As3PNb4O16 in P1
functional: DFT (PBE)
remark: doubtful: it includes the strain energy of another functional's geometry
energy of mixing ΔE$_{mix}$ (reference states: AsNbO$_{4}$ and PNbO$_{4}$, both in space group Pna21): -2.651 meV per atom